Computed values

Within harmonic transition-state theory on r²SCAN+rVV10//rev-vdW-DF2, decomposition of adsorbed CC(O)CHC(O)O to adsorbed OC(O)CHCO and adsorbed atomic carbon on the Rh(100) surface (remark: the same calculation in rev-vdW-DF2 missed its lab check on barriers) is found to have a log10 of the forward rate constant in s⁻¹ (200 °C) of 4.3, a log10 of the forward rate constant in s⁻¹ (300 °C) of 5.9, a log10 of the forward rate constant in s⁻¹ (400 °C) of 7.1 and a log10 of the backward rate constant in s⁻¹ (300 °C, per site at unit coverages) of -5.0.

TaH₂(CH₃)Cl₂ + AlH₃ → TaH₃Cl₂ + AlH₂(CH₃) (gas-phase ligand exchange) was studied in r²SCAN-D4//ωB97X-D3(BJ) (remark: not checked against measurements), where its reaction enthalpy at 298 K equals 1.8 kJ/mol.

SiH(NMe2)3 adsorbed on bare TiN(111), ending in Ti (intact molecule, surface coverage 1.08 nm^-2) was studied in r²SCAN+rVV10 (remark: the slab's magnetism is unchecked; the slab's magnetism is probably much exaggerated; at best metastable, as a reacted form is lower in r2SCAN+rVV10), where its net Bader charge on the adsorbate equals -1.36 e, its work function change on adsorption equals -1.56 eV and its magnitude of the adsorbate's Hirshfeld spin moment equals 0.68 μB.

SiC in P63mc (6H polytype, in shear on (0001) along [2-1-10], other stresses relaxed) was studied in r2SCAN (remark: this method missed its lab check; the crystal gives way abruptly), where its ideal shear strength (first peak of the true stress) equals 35.0 GPa.